[r2SCAN+U] Li5CrBr8 [Cmmm, orthorhombic]: electron mass parallel to the c-axis = 2.0 m_e, electron effective mass along [100] = 2.3 m_e
[r²SCAN] BaCa2PtO5 [Immm, orthorhombic]: electron effective mass along [100] = 0.12 m_e, electron mass parallel to the c-axis = 3.6 m_e, electron effective mass along b = 4.9 m_e
[r²SCAN] BaCu2S2 [Fddd]: electron mass parallel to the c-axis = 0.42 m_e, electron effective mass along [100] = 0.86 m_e, electron effective mass along b = 1.0 m_e
[r2SCAN+U] Fe3Sb4O6F6 [R3m, rhombohedral]: in-plane (ab) electron effective mass = 0.61 m_e, electron mass parallel to the c-axis = 0.60 m_e